First-principles data

barium fluorapatite (Ba₅(PO₄)₃F), (0001) surface, terminated by half a plane of Ba, with 3 O beneath
functional: r²SCAN
Ba surface-atom displacement along the outward normal, referenced to the slab center: -0.16 Å

L10 FeNi [P4/mmm], (101) surface, ending in FeNi over FeNi
functional: r²SCAN
Fe surface-atom displacement along the outward normal, referenced to the slab center: 0.01 Å
Ni surface-atom displacement along the outward normal, referenced to the slab center: -0.06 Å